Calculated properties

CH3OH(ads) → CH2OH(ads) + H(ads) on Al-terminated D023-ZrAl3(110) by RPBE//rev-vdW-DF2 -> activation barrier relative to the adsorbed reactant 1.71 eV, energy of the activated complex relative to the reactant in the gas phase 1.37 eV
reaction MoH2Cp2* → MoH2(cyclo[CCHCHCHCH])(Cp)* + H* on Mo(110) precovered with 11.4 H per nm², A = 1.75 nm² by optB88-vdW//rev-vdW-DF2 (remark: the same calculation in rev-vdW-DF2 missed its lab check on clean surfaces' barriers; an adsorbate's ring lies on the surface, and has nearly left its metal; an adsorbed state may be short-lived; the barrier may be far too high, as the path may not begin at the reactant's lowest pose) -> activation barrier relative to the adsorbed reactant 1.15 eV